Computed values

Sc$_{2}$SnS in R3m, no. 160; DFT-r2SCAN; 3d orbital population per Sc atom (occupied states) 2.0; scandium 3d band centre (filled states only, Fermi level at zero) -2.52 eV; 5s orbital population per Sn atom (occupied states) 1.5; tin 5s band centre (filled states only, Fermi level at zero) -7.43 eV; 5p orbital population per Sn atom (occupied states) 2.9; tin 5p band centre (filled states only, Fermi level at zero) -2.50 eV
TlBi$_{2}$O$_{4}$Cl in P4/mmm, no. 123; DFT-r2SCAN; ab-plane effective electron mass 0.27 m_e; effective mass of electrons along the crystallographic c axis 0.46 m_e